LDA gives SnGe in P63mc, no. 186 a volume of 27 Å³ per atom.